Relaxed structures from a DFT study of Pd on Hf's site in HfZrO4 (P21)

They can include metastable forms and reference structures, such as a clean host or a free molecule. Learned potentials proposed many of the starting structures, and made any amorphous part.

A periodic cell (Hf15O64PdZr16, charge -2), relaxed in HSE06 with forces of up to 0.14 eV/Å left:
96
Lattice="-0.0046 0 10.5321 10.0993 0 5.2652 -0.0023 10.1551 5.266" pbc="T T T"
O 2.168 0.741 1.9
Zr 1.134 2.561 2.423
Zr 3.857 0.023 2.768
O 2.907 3.168 3.276
O 5.23 1.272 3.838
O 0.224 1.319 3.895
O 0.205 6.425 3.883
O 0.211 3.893 4.054
O 2.886 0.699 4.548
O 7.883 0.751 4.57
O 2.989 5.576 4.553
Hf 3.85 2.55 5.073
Hf 1.173 0.047 5.427
Hf 6.211 0.013 5.439
Hf 1.23 5.201 5.496
O 2.158 3.238 5.923
O 2.078 7.461 5.909
O 7.234 3.269 5.975
O 4.832 1.279 6.466
O 4.859 6.31 6.489
O 9.664 1.456 6.685
O 4.874 3.796 6.689
O 2.142 0.708 7.202
O 7.14 0.677 7.223
O 7.225 5.815 7.194
O 2.041 5.485 7.393
Zr 6.242 2.532 7.736
Zr 1.163 2.607 7.718
Zr 1.166 7.582 7.726
Zr 6.235 7.628 7.728
Zr 3.839 0.007 8.09
Zr 8.944 0.074 8.054
Zr 3.87 5.03 8.1
Zr 8.936 5.141 8.096
O 2.872 8.322 8.542
O 2.91 3.179 8.611
O 7.922 3.315 8.609
O 7.951 8.341 8.605
O 0.007 1.458 8.963
O 5.219 1.279 9.121
O 5.239 6.357 9.114
O 0.171 6.408 9.161
O 5.223 3.807 9.344
O 0.191 3.891 9.331
O 0.176 8.944 9.312
O 5.24 8.892 9.294
O 2.894 0.686 9.831
O 7.903 0.775 9.804
O 7.926 5.856 9.839
O 2.879 5.829 9.856
Hf 3.874 7.628 10.348
Hf 3.826 2.496 10.376
Hf 8.961 2.603 10.353
Hf 8.999 7.718 10.361
Hf 6.22 0.012 10.673
Hf 1.16 5.143 10.72
Hf 6.249 5.086 10.694
O 2.185 3.335 11.231
O 7.251 3.284 11.233
O 2.181 8.357 11.22
O 7.264 8.375 11.234
O 4.871 1.257 11.74
O 9.908 1.312 11.694
O 4.863 6.354 11.717
O 9.808 6.385 11.806
O 4.889 3.792 11.938
O 9.89 3.855 11.923
O 4.854 8.884 11.92
O 10.018 8.956 11.912
O 7.218 0.726 12.444
O 2.161 5.828 12.488
O 7.183 5.789 12.474
Zr 6.247 2.547 13.001
Zr 6.235 7.643 12.987
Zr 1.169 7.698 13.004
Zr 8.94 0.062 13.33
Zr 3.86 5.038 13.289
Zr 8.904 5.114 13.344
O 7.949 8.333 13.847
O 7.886 3.326 13.886
O 2.911 8.281 13.877
O 5.23 6.349 14.369
O 0.252 8.987 14.549
O 5.243 3.801 14.585
O 5.271 8.892 14.554
O 7.903 5.851 15.111
Hf 8.955 2.531 15.627
Hf 3.881 7.515 15.592
Hf 8.918 7.672 15.621
Hf 6.236 5.052 15.968
Pd 1.369 9.979 16.077
O 7.216 8.371 16.502
O 9.901 6.429 17.035
O 9.936 3.919 17.201
O 4.8 8.86 17.166
O 9.905 8.945 17.184

A periodic cell (Hf15O64PdZr16, charge -3, net moment 1 μB), relaxed in HSE06 with forces of up to 0.12 eV/Å left:
96
Lattice="-0.0046 0 10.5321 10.0993 0 5.2652 -0.0023 10.1551 5.266" pbc="T T T"
O 2.259 0.883 2.016
Zr 1.161 2.572 2.433
Zr 3.853 0.031 2.764
O 2.911 3.221 3.313
O 5.238 1.28 3.841
O 0.24 1.316 3.899
O 0.197 6.386 3.878
O 0.21 3.88 4.065
O 2.914 0.694 4.599
O 7.886 0.743 4.57
O 2.994 5.59 4.56
Hf 3.861 2.554 5.077
Hf 1.181 0.043 5.425
Hf 6.211 0.004 5.436
Hf 1.231 5.189 5.495
O 2.171 3.234 5.936
O 2.024 7.439 5.872
O 7.25 3.273 5.964
O 4.852 1.288 6.476
O 4.838 6.317 6.488
O 9.7 1.441 6.68
O 4.882 3.803 6.686
O 2.143 0.699 7.21
O 7.163 0.672 7.208
O 7.211 5.802 7.2
O 2.046 5.498 7.389
Zr 6.26 2.537 7.724
Zr 1.173 2.589 7.729
Zr 1.135 7.59 7.702
Zr 6.213 7.631 7.727
Zr 8.966 0.058 8.037
Zr 3.86 0.034 8.105
Zr 3.867 5.041 8.097
Zr 8.931 5.125 8.091
O 2.856 8.326 8.531
O 2.92 3.2 8.604
O 7.942 3.292 8.604
O 7.888 8.337 8.611
O 0.022 1.435 8.976
O 5.313 1.298 9.119
O 5.23 6.363 9.119
O 0.16 6.406 9.154
O 5.237 3.824 9.337
O 0.203 3.88 9.336
O 0.179 8.942 9.306
O 5.226 8.893 9.299
O 3.006 0.761 9.787
O 7.939 0.751 9.816
O 7.915 5.834 9.834
O 2.876 5.836 9.854
Hf 3.863 7.638 10.347
Hf 3.85 2.508 10.369
Hf 8.971 2.584 10.359
Hf 8.982 7.693 10.357
Hf 6.239 0.015 10.667
Hf 1.164 5.147 10.724
Hf 6.242 5.089 10.703
O 7.261 3.284 11.229
O 2.213 3.368 11.236
O 2.164 8.348 11.215
O 7.23 8.348 11.225
O 4.905 1.268 11.733
O 9.921 1.303 11.704
O 4.852 6.359 11.72
O 9.799 6.333 11.793
O 9.903 3.83 11.935
O 4.849 8.888 11.916
O 4.909 3.803 11.955
O 9.888 8.855 11.961
O 7.227 0.718 12.443
O 2.155 5.826 12.493
O 7.179 5.787 12.483
Zr 6.258 2.541 13.002
Zr 6.223 7.648 12.986
Zr 1.142 7.697 13.009
Zr 8.949 0.036 13.34
Zr 3.857 5.049 13.298
Zr 8.906 5.098 13.344
O 7.907 3.306 13.881
O 2.899 8.287 13.868
O 7.913 8.333 13.871
O 5.225 6.365 14.38
O 0.154 8.9 14.471
O 5.261 3.808 14.586
O 5.255 8.905 14.556
O 7.903 5.837 15.111
Hf 8.975 2.512 15.635
Hf 3.85 7.538 15.591
Hf 8.912 7.673 15.613
Hf 6.231 5.062 15.969
Pd 1.475 9.928 16.13
O 7.204 8.353 16.499
O 9.889 6.425 17.034
O 9.937 3.916 17.195
O 4.797 8.865 17.161
O 9.886 8.942 17.152

A periodic cell (Hf15O64PdZr16, charge -4), relaxed in HSE06 with forces of up to 0.17 eV/Å left:
96
Lattice="-0.0046 0 10.5321 10.0993 0 5.2652 -0.0023 10.1551 5.266" pbc="T T T"
Zr 1.146 2.621 2.41
O 2.831 3.336 3.385
O 0.257 1.316 3.849
O 5.221 1.286 3.825
O 0.182 6.365 3.884
O 0.164 3.866 4.078
O 2.871 0.694 4.52
O 7.868 0.744 4.566
O 2.943 5.692 4.583
Hf 3.845 2.54 5.059
Hf 1.163 0.039 5.404
Hf 6.194 0 5.426
Hf 1.199 5.131 5.475
O 1.995 7.668 5.827
O 2.17 3.243 5.953
O 7.23 3.263 5.962
O 4.833 1.282 6.459
O 4.828 6.322 6.489
O 9.784 1.415 6.623
O 4.863 3.801 6.707
O 2.148 0.714 7.15
O 7.175 0.687 7.186
O 7.187 5.777 7.208
O 2.085 5.614 7.31
Zr 6.227 2.534 7.736
Zr 1.18 2.554 7.748
Zr 1.133 7.632 7.667
Zr 6.214 7.617 7.748
Zr 8.976 0.056 7.985
Zr 3.818 10.112 7.996
Zr 3.838 0.04 8.113
Zr 3.846 5.057 8.114
Zr 8.9 5.128 8.1
O 2.872 3.27 8.625
O 7.917 3.276 8.6
O 2.888 8.259 8.584
O 7.86 8.343 8.625
O 0.001 1.431 8.969
O 5.305 1.27 9.096
O 5.223 6.35 9.14
O 0.135 6.412 9.146
O 0.168 8.947 9.282
O 5.212 8.896 9.309
O 5.195 3.801 9.382
O 0.175 3.884 9.351
O 2.892 0.866 9.668
O 7.959 0.754 9.8
O 7.884 5.82 9.835
O 2.848 5.852 9.854
Hf 3.758 2.472 10.44
Hf 8.944 2.563 10.361
Hf 3.851 7.638 10.368
Hf 8.964 7.685 10.366
Hf 6.21 5.071 10.716
Hf 1.132 5.194 10.719
O 7.264 3.294 11.234
O 2.186 3.496 11.234
O 7.171 8.326 11.208
O 2.146 8.358 11.215
O 4.986 1.254 11.666
O 9.924 1.297 11.681
O 4.83 6.341 11.738
O 9.832 6.294 11.765
O 4.833 8.89 11.923
O 4.895 3.795 12.012
O 9.911 3.805 11.964
O 9.702 8.777 11.981
O 7.261 0.724 12.432
O 2.527 1.259 12.385
O 7.185 5.802 12.481
O 2.131 5.862 12.501
Zr 6.244 2.514 13.001
Zr 6.211 7.649 12.982
Zr 1.127 7.71 13.031
Zr 8.953 0.017 13.348
Zr 3.825 5.075 13.327
Zr 8.9 5.091 13.345
O 7.883 3.312 13.885
O 2.893 8.306 13.854
O 7.854 8.36 13.906
O 5.215 6.367 14.387
O 0.108 8.87 14.454
O 5.222 3.811 14.614
O 5.224 8.908 14.574
O 7.887 5.831 15.116
Hf 8.957 2.507 15.634
Hf 3.857 7.581 15.611
Hf 8.905 7.676 15.599
Hf 6.273 10.153 15.921
Hf 6.212 5.059 15.974
O 7.23 8.334 16.517
Pd 2.021 9.703 16.611
O 9.85 6.44 17.053
O 9.882 8.949 17.137
O 9.898 3.927 17.2
O 4.894 8.849 17.196

A periodic cell (Hf15O64PdZr16, charge +2), relaxed in DD-RSH-CAM with forces of up to 0.49 eV/Å left:
96
Lattice="-0.0046 0 10.5321 10.0993 0 5.2652 -0.0023 10.1551 5.266" pbc="T T T"
Zr 1.125 2.628 2.461
O 2.835 3.28 3.326
O 0.166 1.276 3.74
O 5.264 1.264 3.844
O 0.16 6.387 3.826
O 0.182 3.832 4.029
O 2.808 0.773 4.401
O 7.88 0.763 4.527
Hf 3.853 2.533 5.069
Hf 1.181 5.082 5.423
Pd 1.025 9.805 5.782
O 2.22 3.317 5.967
O 7.246 3.261 5.987
O 2.109 8.2 5.953
O 4.874 1.241 6.403
O 9.957 1.208 6.396
O 4.89 6.318 6.423
O 4.883 3.774 6.7
O 7.253 5.828 7.138
O 7.203 0.731 7.189
O 2.233 0.773 7.232
O 2.2 5.785 7.173
Zr 6.236 2.522 7.724
Zr 1.17 2.558 7.715
Zr 6.271 7.578 7.703
Zr 1.225 7.508 7.817
Zr 3.881 5.038 8.038
Zr 8.909 5.097 8.038
Zr 8.861 0.01 8.105
Zr 4.029 10.109 8.119
O 7.903 3.293 8.597
O 7.93 8.325 8.618
O 2.859 8.406 8.601
O 2.846 3.256 8.69
O 0 1.405 8.895
O 4.963 1.251 9.113
O 0.141 6.346 9.119
O 5.21 6.337 9.067
O 0.173 3.85 9.331
O 5.246 3.815 9.329
O 5.245 8.881 9.309
O 0.156 8.898 9.41
O 7.82 0.81 9.769
O 7.894 5.813 9.774
O 2.806 5.881 9.758
Hf 8.918 2.551 10.344
Hf 3.878 7.575 10.342
Hf 3.914 2.657 10.431
Hf 8.877 7.563 10.378
O 2.597 0.805 10.689
Hf 1.17 5.089 10.687
Hf 6.251 5.077 10.686
Hf 1.203 10.135 10.699
Hf 6.275 10.152 10.686
O 7.262 3.304 11.251
O 2.231 3.391 11.311
O 2.287 8.428 11.287
O 7.258 8.37 11.259
O 9.957 1.255 11.607
O 4.882 6.335 11.694
O 9.927 6.319 11.739
O 4.891 1.288 11.75
O 4.895 3.816 11.942
O 9.914 3.801 11.928
O 4.921 8.848 11.923
O 2.345 0.727 12.096
O 9.874 8.787 12.058
O 7.246 0.766 12.423
O 7.255 5.836 12.412
O 2.208 5.889 12.416
Zr 6.263 2.547 12.998
Zr 1.231 7.61 13.033
Zr 6.269 7.584 13.007
Zr 3.924 10.065 13.163
Zr 8.906 0.015 13.312
Zr 3.843 5.072 13.307
Zr 8.912 5.069 13.32
O 7.873 3.341 13.906
O 7.915 8.374 13.899
O 2.845 8.455 13.936
O 5.183 6.345 14.332
O 5.183 3.806 14.589
O 5.245 8.88 14.568
O 0.095 8.981 14.821
O 2.821 5.85 15.031
O 7.857 5.873 15.048
Hf 8.943 2.498 15.573
Hf 3.895 7.584 15.591
Hf 8.906 7.602 15.653
Hf 6.242 5.025 15.94
Hf 6.203 10.151 15.963
O 7.271 8.421 16.531
O 9.927 6.347 16.99
O 9.912 3.8 17.208
O 4.868 8.866 17.193
O 10.004 8.882 17.322

A periodic cell (Hf15O64PdZr16, charge +1, net moment 1 μB), relaxed in DD-RSH-CAM with forces of up to 0.16 eV/Å left:
96
Lattice="-0.0046 0 10.5321 10.0993 0 5.2652 -0.0023 10.1551 5.266" pbc="T T T"
O 2.127 0.606 1.964
Zr 1.169 2.517 2.435
O 2.85 3.247 3.322
O 0.11 1.287 3.768
O 5.206 1.264 3.809
O 0.174 6.388 3.84
O 0.174 3.831 4.055
O 2.83 0.758 4.537
O 7.851 0.786 4.511
O 2.848 5.814 4.528
Hf 3.855 2.529 5.083
Hf 1.174 5.084 5.427
O 2.209 3.317 5.968
O 7.253 3.281 5.989
O 2.202 8.26 5.965
O 9.989 1.24 6.337
O 4.88 1.25 6.423
O 4.903 6.321 6.442
O 4.887 3.785 6.711
O 2.199 0.757 7.245
O 7.239 0.762 7.168
O 2.198 5.806 7.183
O 7.265 5.838 7.157
Zr 6.233 2.523 7.728
Zr 1.157 2.571 7.708
Zr 6.263 7.597 7.731
Zr 1.221 7.556 7.81
Zr 8.873 0.01 8.086
Zr 3.876 5.054 8.051
Zr 8.927 5.084 8.052
Zr 3.895 10.119 8.083
O 7.886 3.317 8.613
O 2.873 8.341 8.635
O 7.933 8.358 8.632
O 2.847 3.254 8.652
O 5.054 1.26 9.092
O 5.217 6.338 9.079
O 0.166 6.361 9.126
O 5.226 3.816 9.342
O 0.166 3.859 9.331
O 5.229 8.88 9.339
O 0.164 8.896 9.397
O 7.82 0.8 9.771
O 2.836 5.833 9.799
O 7.905 5.852 9.794
O 2.586 0.69 9.944
Hf 8.912 2.552 10.337
Hf 3.89 2.616 10.39
Hf 3.882 7.582 10.366
Hf 8.926 7.624 10.363
Hf 1.175 5.071 10.709
Hf 6.261 5.076 10.687
Hf 1.188 10.136 10.705
Hf 6.244 10.153 10.679
O 7.247 3.3 11.249
O 2.216 3.317 11.271
O 2.254 8.401 11.286
O 7.297 8.407 11.279
O 9.947 1.27 11.619
O 4.796 1.242 11.696
O 4.898 6.337 11.708
O 9.934 6.373 11.744
O 4.881 3.798 11.946
O 9.908 3.83 11.941
O 4.911 8.867 11.959
O 9.995 8.889 12.031
O 7.22 0.778 12.419
O 2.202 5.848 12.438
O 7.255 5.842 12.421
Zr 6.241 2.546 13.007
Zr 1.218 7.622 13.033
Zr 6.264 7.597 13.003
Zr 3.875 10.088 13.239
Zr 8.903 0.026 13.314
Zr 3.849 5.056 13.319
Zr 8.914 5.096 13.33
O 7.853 3.362 13.895
O 2.894 8.348 13.89
O 7.931 8.374 13.893
O 10.078 1.428 14.152
O 5.209 6.337 14.339
O 5.192 3.807 14.606
O 5.239 8.881 14.598
O 0.174 9.001 14.754
O 7.878 5.874 15.064
Hf 8.935 2.515 15.576
Hf 3.917 7.561 15.602
Hf 8.918 7.61 15.664
Hf 6.254 5.034 15.956
Hf 6.204 10.149 15.971
Pd 1.165 9.906 16.276
O 7.272 8.416 16.536
O 9.935 6.347 17
O 9.926 3.786 17.223
O 4.878 8.862 17.227
O 9.973 8.887 17.297

A periodic cell (Hf15O64PdZr16), relaxed in DD-RSH-CAM with forces of up to 0.14 eV/Å left:
96
Lattice="-0.0046 0 10.5321 10.0993 0 5.2652 -0.0023 10.1551 5.266" pbc="T T T"
O 2.16 0.634 1.937
Zr 1.164 2.523 2.423
O 2.847 3.244 3.322
O 0.12 1.286 3.757
O 5.209 1.265 3.83
O 0.17 6.391 3.842
O 0.169 3.832 4.062
O 2.834 0.755 4.517
O 7.841 0.771 4.524
O 2.852 5.804 4.54
Hf 3.85 2.525 5.094
Hf 6.223 0.007 5.444
Hf 1.178 5.082 5.435
O 2.201 3.313 5.965
O 7.247 3.285 5.991
O 2.225 8.272 5.964
O 10.012 1.266 6.328
O 4.908 6.328 6.446
O 4.869 1.272 6.451
O 4.882 3.801 6.715
O 2.184 0.752 7.173
O 7.253 0.776 7.168
O 2.199 5.816 7.183
O 7.258 5.83 7.166
Zr 1.158 2.544 7.715
Zr 6.216 2.531 7.74
Zr 6.263 7.592 7.74
Zr 1.218 7.572 7.796
Zr 8.889 0.007 8.059
Zr 3.868 5.047 8.074
Zr 8.919 5.089 8.067
Zr 3.907 10.128 8.073
O 2.837 3.269 8.629
O 7.879 3.318 8.62
O 2.876 8.35 8.628
O 7.944 8.346 8.631
O 5.13 1.245 9.101
O 5.216 6.331 9.09
O 0.16 6.364 9.114
O 0.157 3.859 9.344
O 5.234 8.879 9.347
O 5.192 3.787 9.356
O 0.166 8.896 9.368
O 7.848 0.782 9.776
O 2.825 5.848 9.804
O 7.897 5.851 9.808
O 2.73 0.687 9.886
Hf 8.91 2.547 10.34
Hf 3.807 2.486 10.372
Hf 3.878 7.597 10.377
Hf 8.938 7.641 10.364
Hf 1.168 5.077 10.707
Hf 6.237 5.054 10.691
Hf 1.19 10.141 10.688
O 2.203 3.319 11.264
O 7.253 3.297 11.255
O 2.225 8.38 11.265
O 7.296 8.414 11.281
O 9.942 1.267 11.607
O 4.851 1.253 11.735
O 4.886 6.338 11.709
O 9.932 6.378 11.739
O 4.884 3.796 11.971
O 9.913 3.825 11.953
O 4.887 8.882 11.982
O 10.018 8.91 11.998
O 7.235 0.774 12.421
O 2.188 5.836 12.447
O 7.242 5.841 12.427
Zr 6.228 2.543 13.007
Zr 1.206 7.625 13.023
Zr 6.242 7.612 12.998
Zr 8.902 0.02 13.31
Zr 3.847 5.049 13.316
Zr 8.902 5.091 13.329
Zr 3.798 10.122 13.354
O 7.844 3.367 13.9
O 2.894 8.316 13.882
O 7.927 8.375 13.882
O 10.041 1.437 14.136
O 5.21 6.331 14.34
O 5.184 3.804 14.618
O 5.247 8.866 14.615
O 0.208 8.999 14.719
O 7.878 5.876 15.073
Hf 8.925 2.509 15.581
Hf 3.925 7.564 15.606
Hf 8.918 7.618 15.648
Hf 6.249 5.035 15.958
Hf 6.216 10.153 15.971
Pd 1.242 9.934 16.223
O 7.275 8.405 16.54
O 9.926 6.354 16.998
O 9.916 3.803 17.233
O 4.895 8.862 17.237
O 9.961 8.889 17.273

A periodic cell (Hf15O64PdZr16, charge -1, net moment 1 μB), relaxed in DD-RSH-CAM with forces of up to 0.16 eV/Å left:
96
Lattice="-0.0046 0 10.5321 10.0993 0 5.2652 -0.0023 10.1551 5.266" pbc="T T T"
O 2.166 0.689 1.869
Zr 1.139 2.526 2.428
O 2.857 3.231 3.323
O 5.209 1.261 3.822
O 0.188 1.284 3.858
O 0.189 6.387 3.853
O 0.164 3.835 4.074
O 2.85 0.735 4.519
O 7.86 0.76 4.549
O 2.888 5.745 4.555
Hf 3.846 2.523 5.087
Hf 1.177 0.006 5.423
Hf 1.191 5.085 5.452
O 2.186 3.278 5.964
O 7.248 3.277 5.998
O 2.236 8.042 6.005
O 4.851 1.266 6.449
O 4.904 6.323 6.456
O 9.751 1.386 6.606
O 4.885 3.795 6.717
O 2.172 0.738 7.174
O 7.175 0.708 7.208
O 2.153 5.714 7.239
O 7.256 5.828 7.177
Zr 1.157 2.545 7.737
Zr 6.227 2.516 7.744
Zr 6.258 7.609 7.735
Zr 1.207 7.591 7.753
Zr 8.931 0.045 8.044
Zr 3.867 5.041 8.082
Zr 8.926 5.107 8.082
Zr 3.872 10.142 8.051
O 2.853 3.245 8.627
O 7.892 3.313 8.623
O 2.872 8.356 8.622
O 7.951 8.354 8.619
O -0.001 1.411 8.97
O 5.166 1.256 9.103
O 5.225 6.338 9.089
O 0.166 6.366 9.121
O 0.174 8.908 9.326
O 5.236 8.879 9.328
O 5.198 3.789 9.365
O 0.165 3.855 9.352
O 2.813 0.675 9.823
O 7.878 0.784 9.785
O 2.849 5.837 9.821
O 7.907 5.857 9.821
Hf 3.816 2.486 10.374
Hf 8.923 2.552 10.36
Hf 3.879 7.602 10.368
Hf 8.973 7.664 10.359
Hf 1.168 5.098 10.713
Hf 6.242 5.062 10.697
Hf 6.217 10.151 10.71
O 2.19 3.305 11.252
O 7.256 3.294 11.255
O 2.213 8.376 11.25
O 7.285 8.384 11.251
O 4.869 1.254 11.724
O 9.927 1.281 11.676
O 4.889 6.337 11.706
O 9.915 6.37 11.746
O 10.015 8.937 11.924
O 4.886 3.791 11.974
O 9.915 3.822 11.964
O 4.884 8.872 11.955
O 7.24 0.759 12.431
O 7.237 5.819 12.442
O 2.191 5.834 12.456
Zr 6.235 2.538 13.008
Zr 6.252 7.615 12.99
Zr 1.196 7.652 13.007
Zr 8.926 0.032 13.324
Zr 3.849 5.044 13.318
Zr 8.906 5.089 13.342
Zr 3.822 10.126 13.341
O 7.856 3.346 13.903
O 2.907 8.302 13.873
O 7.938 8.351 13.857
O 5.226 6.325 14.342
O 5.199 3.796 14.621
O 5.262 8.877 14.59
O 0.248 8.963 14.607
O 7.89 5.859 15.089
Hf 8.932 2.511 15.628
Hf 3.926 7.555 15.598
Hf 8.924 7.636 15.621
Hf 6.247 5.037 15.965
Hf 6.227 10.152 15.959
Pd 1.322 9.927 16.087
O 7.262 8.388 16.52
O 9.93 6.394 17.003
O 9.947 3.878 17.234
O 4.882 8.87 17.218
O 9.94 8.914 17.225

A periodic cell (Hf15O64PdZr16, charge -2), relaxed in DD-RSH-CAM:
96
Lattice="-0.0046 0 10.5321 10.0993 0 5.2652 -0.0023 10.1551 5.266" pbc="T T T"
O 2.189 0.753 1.878
Zr 1.141 2.548 2.425
Zr 3.859 0.011 2.767
O 2.89 3.189 3.291
O 5.215 1.264 3.815
O 0.21 1.309 3.874
O 0.195 6.417 3.869
O 0.187 3.882 4.079
O 2.868 0.717 4.531
O 2.97 5.602 4.538
O 7.863 0.77 4.556
Hf 3.846 2.535 5.075
Hf 1.176 0.028 5.421
Hf 6.215 -0.001 5.439
Hf 1.236 5.179 5.494
O 2.176 3.254 5.938
O 2.1 7.503 5.928
O 7.253 3.287 5.994
O 4.85 1.272 6.445
O 4.881 6.303 6.466
O 9.676 1.451 6.675
O 4.89 3.789 6.715
O 2.161 0.73 7.182
O 7.159 0.699 7.211
O 7.249 5.838 7.182
O 2.058 5.51 7.375
Zr 6.244 2.517 7.739
Zr 1.165 2.588 7.719
Zr 1.178 7.573 7.729
Zr 6.237 7.616 7.731
Zr 8.943 0.06 8.046
Zr 3.865 5.018 8.098
Zr 8.935 5.13 8.098
O 2.886 3.202 8.626
O 7.901 3.335 8.624
O 2.856 8.35 8.56
O 7.926 8.366 8.619
O 5.201 1.269 9.1
O 5.223 6.347 9.091
O 0.154 6.396 9.139
O 0.155 8.937 9.33
O 5.223 8.884 9.316
O 5.203 3.801 9.366
O 0.172 3.882 9.353
O 2.87 0.699 9.806
O 7.889 0.796 9.786
O 2.861 5.845 9.842
O 7.911 5.876 9.826
Hf 3.817 2.48 10.374
Hf 8.954 2.588 10.36
Hf 3.871 7.613 10.354
Hf 8.998 7.709 10.359
Hf 6.228 0 10.67
Hf 1.164 5.127 10.722
Hf 6.254 5.074 10.696
O 2.202 3.345 11.246
O 7.269 3.304 11.249
O 2.199 8.377 11.235
O 7.285 8.393 11.249
O 4.885 1.249 11.718
O 9.928 1.302 11.673
O 4.881 6.346 11.697
O 9.833 6.372 11.787
O 9.906 3.84 11.949
O 4.873 8.875 11.942
O 10.035 8.948 11.929
O 4.906 3.785 11.966
O 7.238 0.754 12.428
O 2.182 5.85 12.473
O 7.207 5.812 12.461
Zr 6.25 2.537 13.005
Zr 6.241 7.63 12.988
Zr 1.174 7.686 13.009
Zr 8.933 0.048 13.324
Zr 3.851 5.026 13.288
Zr 8.902 5.1 13.342
Zr 3.829 10.147 13.351
O 7.862 3.351 13.901
O 2.899 8.298 13.885
O 7.925 8.357 13.862
O 10.079 1.459 14.205
O 5.216 6.339 14.342
O 5.223 3.795 14.61
O 5.254 8.884 14.575
O 0.233 8.98 14.557
O 7.884 5.868 15.095
Hf 8.944 2.52 15.628
Hf 3.88 7.499 15.59
Hf 8.914 7.657 15.62
Hf 6.243 5.037 15.968
Pd 1.362 9.985 16.073
O 7.234 8.389 16.516
O 9.92 6.423 17.017
O 9.957 3.916 17.231
O 4.82 8.855 17.188
O 9.92 8.936 17.204

A periodic cell (Hf15O64PdZr16, charge -3, net moment 1 μB), relaxed in DD-RSH-CAM with forces of up to 0.13 eV/Å left:
96
Lattice="-0.0046 0 10.5321 10.0993 0 5.2652 -0.0023 10.1551 5.266" pbc="T T T"
O 2.297 0.903 1.997
Zr 1.171 2.555 2.44
Zr 3.862 0.024 2.768
O 2.895 3.241 3.333
O 5.227 1.275 3.821
O 0.231 1.301 3.879
O 0.189 6.373 3.865
O 0.189 3.866 4.091
O 2.975 5.62 4.545
O 2.901 0.713 4.586
O 7.868 0.758 4.559
Hf 3.859 2.541 5.084
Hf 1.185 0.024 5.419
Hf 1.238 5.17 5.493
O 2.043 7.492 5.893
O 2.19 3.253 5.952
O 7.271 3.29 5.982
O 4.87 1.28 6.457
O 4.86 6.309 6.462
O 9.71 1.435 6.675
O 4.9 3.796 6.712
O 2.16 0.721 7.191
O 7.183 0.692 7.195
O 7.234 5.825 7.19
O 2.062 5.523 7.371
Zr 6.266 2.521 7.727
Zr 1.178 2.568 7.731
Zr 1.144 7.578 7.71
Zr 6.21 7.621 7.728
Zr 8.964 0.043 8.033
Zr 3.856 0.022 8.099
Zr 3.863 5.032 8.093
Zr 8.932 5.11 8.092
O 2.836 8.36 8.545
O 2.897 3.228 8.622
O 7.925 3.309 8.618
O 7.854 8.362 8.626
O 5.305 1.286 9.096
O 0.143 6.391 9.132
O 5.213 6.356 9.096
O 0.157 8.932 9.324
O 5.207 8.886 9.322
O 5.219 3.82 9.36
O 0.185 3.87 9.359
O 2.999 0.783 9.752
O 7.927 0.772 9.8
O 2.857 5.853 9.841
O 7.901 5.851 9.821
Hf 3.846 2.497 10.368
Hf 8.968 2.569 10.366
Hf 3.858 7.624 10.352
Hf 8.975 7.677 10.358
Hf 6.245 0.006 10.662
Hf 1.169 5.128 10.726
Hf 6.247 5.079 10.707
Hf 6.213 10.143 10.704
O 7.282 3.305 11.243
O 2.18 8.366 11.229
O 7.247 8.365 11.238
O 2.232 3.379 11.254
O 4.924 1.265 11.71
O 9.943 1.291 11.681
O 4.868 6.351 11.698
O 9.824 6.314 11.774
O 4.867 8.878 11.937
O 4.929 3.799 11.983
O 9.921 3.813 11.962
O 9.887 8.829 11.987
O 7.247 0.745 12.426
O 2.174 5.848 12.479
O 7.203 5.809 12.471
Zr 6.263 2.532 13.004
Zr 6.229 7.635 12.987
Zr 1.144 7.686 13.013
Zr 8.937 0.02 13.331
Zr 3.848 5.037 13.297
Zr 8.904 5.081 13.34
O 7.883 3.329 13.893
O 2.883 8.308 13.879
O 7.888 8.357 13.888
O 10.089 1.436 14.212
O 5.211 6.355 14.352
O 0.119 8.877 14.464
O 5.242 3.802 14.613
O 5.236 8.896 14.574
O 7.886 5.854 15.097
Hf 8.964 2.5 15.635
Hf 3.851 7.522 15.588
Hf 8.906 7.66 15.612
Hf 6.24 5.048 15.97
Pd 1.441 9.963 16.097
O 7.219 8.371 16.512
O 9.908 6.418 17.016
O 9.961 3.91 17.226
O 4.808 8.862 17.18
O 9.9 8.931 17.167
